Calculated properties

compound & space group & theory & formation energy [eV/atom] \\
\hline
TaAs & I4$_{1}$md & PET-OMat-S (machine-learned potential) & -0.53 \\